Calculated properties

Q: What does r²SCAN give for Ta2H [C2/m]?
A: The DOS within ~0.2 eV of E_F is 0.499 states/eV per atom and the avg. Fermi velocity v_F is 5.649 10⁵ m/s.